Simulation summary

PBE0-D3(BJ)//ωB97X-D3(BJ) gives the product complex for the gas-phase ligand-exchange reaction NbF5 + Zn(C2H5)2 → Nb(C2H5)F4 + Zn(C2H5)F (singlet spin state) (remark: not checked against measurements) an enthalpy at 298 K relative to the separated reactants of -58.2 kJ/mol.
PW6B95-D3(BJ)//ωB97X-D3(BJ) gives an intermediate in the gas-phase formation of Al(C2H5)(CH3)2 and ZnH(C2H5) from AlH(CH3)2 and Zn(C2H5)2 via ligand exchange (spin singlet, original and newly formed bonds coexisting) (remark: not checked against measurements) an enthalpy at 298 K relative to the separated reactants of -89.7 kJ/mol.
PW6B95-D3(BJ)//ωB97X-D3(BJ) gives the product complex of the gas-phase abstraction IrF6 + H → IrF5 + HF (triplet) (remark: not checked against measurements; strong spin-orbit coupling is left out) an enthalpy at 298 K relative to the separated reactants of -330.4 kJ/mol.
ωB97M-V//ωB97X-D3(BJ) predicts that the product complex of the gas-phase protolysis Rh(acac)(cod) + HCl → Rh(cod)Cl + Hacac (singlet; Hacac: acetylacetone (enol), acac: acetylacetonate, cod: 1,5-cyclooctadiene) (remark: not checked against measurements) has an enthalpy at 298 K relative to the separated reactants of -45.5 kJ/mol.
PW6B95-D3(BJ)//ωB97X-D3(BJ) predicts that the reactant complex of the gas-phase ligand exchange Al(CH3CH(CH3)O)(CH3)2 + SiH3N(CH3)2 → Al(N(CH3)2)(CH3)2 + SiH3OCH(CH3)2 (singlet spin state) (remark: not checked against measurements) has an enthalpy at 298 K relative to the separated reactants of -106.7 kJ/mol.
PBE0-D3(BJ)//ωB97X-D3(BJ) gives the product complex of the gas-phase ligand exchange MoO2I2 + Al(CH3)3 → MoO2(CH3)I + Al(CH3)2I (singlet) (remark: not checked against measurements) an enthalpy at 298 K relative to the separated reactants of -123.9 kJ/mol.
PW6B95-D3(BJ)//ωB97X-D3(BJ) predicts that the product complex for the gas-phase ligand-exchange reaction SiH2I2 + Al(CH3)3 → SiHI2CH3 + AlH(CH3)2 (singlet spin state) (remark: not checked against measurements) has an enthalpy at 298 K relative to the separated reactants of -49.0 kJ/mol.
r2SCAN-D4//ωB97X-D3(BJ) gives an intermediate in the gas-phase formation of TiClF3 and Al(CH3)2F from TiF4 and Al(CH3)2Cl via ligand exchange (spin singlet, original and newly formed bonds coexisting) (remark: not checked against measurements) an enthalpy at 298 K relative to the separated reactants of -91.1 kJ/mol.
r2SCAN-D4//ωB97X-D3(BJ) gives the product complex of the gas-phase protolysis ScCp3 + HI → ScCp2I + CpH (singlet spin state) (remark: not checked against measurements) an enthalpy at 298 K relative to the separated reactants of -130.8 kJ/mol.
ωB97M-V//ωB97X-D3(BJ) gives the reactant complex of the gas-phase reaction Hf(CH3)2Cp2 + Si(OH)(OSiH3)3 → Hf(CH3)Cp2(OH) + Si(CH3)(OSiH3)3 (singlet; second reactant: a molecular model of a lone silanol; surface modeled: silica) (remark: not checked against measurements) an enthalpy at 298 K relative to the separated reactants of -30.8 kJ/mol.
ωB97M-V//ωB97X-D3(BJ) gives the reactant complex of the gas-phase reaction Hf(CH3O)3Cp + Si(OH)2(OSiH3)2 → Hf(OSi(OH)(OSiH3)2)(CH3O)2Cp + CH3OH (singlet; second reactant: a molecular model of a geminal silanol; surface modeled: silica) (remark: not checked against measurements) an enthalpy at 298 K relative to the separated reactants of -74.1 kJ/mol.
r2SCAN-D4//ωB97X-D3(BJ) predicts that the product complex of the gas-phase ligand exchange In(CH3)3 + SiH2I2 → In(CH3)2I + SiH2ICH3 (singlet) (remark: not checked against measurements) has an enthalpy at 298 K relative to the separated reactants of -147.3 kJ/mol.
PBE0-D3(BJ)//ωB97X-D3(BJ) predicts that the product complex in the Hf(SiH3)F3 + SiH3F silylation channel of the gas-phase HfF4 + Si2H6 reaction (singlet spin state) (remark: not checked against measurements) has an enthalpy at 298 K relative to the separated reactants of 63.8 kJ/mol.
ωB97M-V//ωB97X-D3(BJ) gives the product complex of the gas-phase protolysis CoCp(CO)2 + CH3OH → Co(CH3O)(CO)2 + CpH (singlet) (remark: not checked against measurements) an enthalpy at 298 K relative to the separated reactants of 107.1 kJ/mol.
PW6B95-D3(BJ)//ωB97X-D3(BJ) predicts that the pre-reaction complex of the gas-phase ligand exchange AlF3 + SiH2I2 → AlF2I + SiH2FI (singlet spin state) (remark: not checked against measurements) has an enthalpy at 298 K relative to the separated reactants of -59.2 kJ/mol.
r2SCAN-D4//ωB97X-D3(BJ) predicts that the reactant complex (RC) for the insertion reaction ScCl3 + SiCl2 → Sc(SiCl3)Cl2 in the gas phase (singlet spin state) (remark: not checked against measurements) has an enthalpy at 298 K relative to the separated reactants of -124.6 kJ/mol.
PBE0-D3(BJ)//ωB97X-D3(BJ) predicts that the prereactive complex in the gas-phase abstraction reaction of ZrF4 with SiH3 forming ZrF3 and SiH3F (spin doublet) (remark: not checked against measurements) has an enthalpy at 298 K relative to the separated reactants of -15.9 kJ/mol.
PBE0-D3(BJ)//ωB97X-D3(BJ) predicts that the reactant complex of the gas-phase protolysis WO2Cl2 + CH3OH → WO2(CH3O)Cl + HCl (singlet) (remark: not checked against measurements) has an enthalpy at 298 K relative to the separated reactants of -47.9 kJ/mol.
r2SCAN-D4//ωB97X-D3(BJ) predicts that the entrance-channel complex of the gas-phase CH3CH2OH + Si(OCH3)(OSiH3)3 → Si(OH)(OSiH3)3 + CH3CH2OCH3 reaction (singlet; second reactant: a molecular model of a methoxy group; surface modeled: silica) (remark: not checked against measurements) has an enthalpy at 298 K relative to the separated reactants of -30.1 kJ/mol.
PBE0-D3(BJ)//ωB97X-D3(BJ) predicts that the product complex for the gas-phase ligand-exchange reaction HfCl4 + Zn(C2H5)2 → Hf(C2H5)Cl3 + Zn(C2H5)Cl (singlet spin state) (remark: not checked against measurements) has an enthalpy at 298 K relative to the separated reactants of -48.4 kJ/mol.
PBE0-D3(BJ)//ωB97X-D3(BJ) predicts that the reactant complex of the gas-phase reaction Ti(N(CH3)2)4 + C6H5OH → Ti(OC6H5)(N(CH3)2)3 + HN(CH3)2 (singlet; second reactant: a molecular model of a phenolic hydroxyl; surface modeled: an oxidised carbon mask, or a resist) (remark: not checked against measurements) has an enthalpy at 298 K relative to the separated reactants of -39.9 kJ/mol.
ωB97M-V//ωB97X-D3(BJ) predicts that the reactant complex of the gas-phase reaction HfI4 + SiH3OH → Hf(OSiH3)I3 + HI (singlet; second reactant: a molecular model of a lone silanol, in its smallest model; surface modeled: silica) (remark: not checked against measurements) has an enthalpy at 298 K relative to the separated reactants of -64.9 kJ/mol.
PW6B95-D3(BJ)//ωB97X-D3(BJ) gives the product complex for the gas-phase ligand-exchange reaction AlCl3 + AlH(CH3)2 → AlHCl2 + Al(CH3)2Cl (singlet spin state) (remark: not checked against measurements) an enthalpy at 298 K relative to the separated reactants of -161.5 kJ/mol.
PBE0-D3(BJ)//ωB97X-D3(BJ) predicts that the product complex of the gas-phase ligand exchange Ru(C2H5)Cp(CO)2 + AlH(CH3)2 → RuHCp(CO)2 + Al(C2H5)(CH3)2 (singlet spin state) (remark: not checked against measurements) has an enthalpy at 298 K relative to the separated reactants of -109.6 kJ/mol.
PBE0-D3(BJ)//ωB97X-D3(BJ) predicts that the reactant complex of the gas-phase oxidative addition Mo(CH2CHCH2)Cp(CO) + CH3CH2I → Mo(CH2CHCH2)(C2H5)CpI(CO) (singlet spin state) (remark: not checked against measurements) has an enthalpy at 298 K relative to the separated reactants of -104.3 kJ/mol.
PW6B95-D3(BJ)//ωB97X-D3(BJ) gives the product complex for the gas-phase ligand-exchange reaction BCl3 + Al(CH3)3 → BCl2CH3 + Al(CH3)2Cl (singlet spin state) (remark: not checked against measurements) an enthalpy at 298 K relative to the separated reactants of -155.0 kJ/mol.
r2SCAN-D4//ωB97X-D3(BJ) predicts that the product complex (PC) for Rh(CH2CHCH2)3 + H2O2 → Rh(CH2CHCH2)2(OOH) + CH3CHCH2 (protolysis, gas phase) (singlet spin state) (remark: not checked against measurements) has an enthalpy at 298 K relative to the separated reactants of -23.9 kJ/mol.
PW6B95-D3(BJ)//ωB97X-D3(BJ) predicts that the reactant complex (RC) for the insertion reaction MoOF4 + SiCl2 → MoO(SiCl2F)F3 in the gas phase (singlet spin state) (remark: not checked against measurements) has an enthalpy at 298 K relative to the separated reactants of -37.7 kJ/mol.
PW6B95-D3(BJ)//ωB97X-D3(BJ) gives the reactant complex of the gas-phase reaction WF6 + Si(OSiH3)3 → WF5 + SiF(OSiH3)3 (doublet; second reactant: a molecular model of an E′ centre, which is a threefold Si with an unpaired electron; surface modeled: silica) (remark: not checked against measurements; strong spin-orbit coupling is left out) an enthalpy at 298 K relative to the separated reactants of -22.2 kJ/mol.
r2SCAN-D4//ωB97X-D3(BJ) gives the reactant complex of the gas-phase ligand exchange Pt(CH3)2(cod) + AlCl3 → Pt(CH3)(cod)Cl + Al(CH3)Cl2 (singlet; cod: 1,5-cyclooctadiene) (remark: not checked against measurements) an enthalpy at 298 K relative to the separated reactants of -94.5 kJ/mol.
PBE0-D3(BJ)//ωB97X-D3(BJ) predicts that the gas-phase complex formed between WCl5 and Si(OH)2(OSiH3)2 before they react to yield W(OSi(OH)(OSiH3)2)Cl4 and HCl (doublet; second reactant: a molecular model of a geminal silanol; surface modeled: silica) (remark: not checked against measurements; strong spin-orbit coupling is left out) has an enthalpy at 298 K relative to the separated reactants of -83.6 kJ/mol.
PW6B95-D3(BJ)//ωB97X-D3(BJ) predicts that the exit-channel complex of the gas-phase Si(OCH3)3(CH2CH2CH3) + Si(NH2)4 → Si(NH2)(OCH3)2(CH2CH2CH3) + Si(NH2)3(OCH3) reaction (singlet; second reactant: a molecular model of an amino group; surface modeled: silicon nitride) (remark: not checked against measurements) has an enthalpy at 298 K relative to the separated reactants of -34.1 kJ/mol.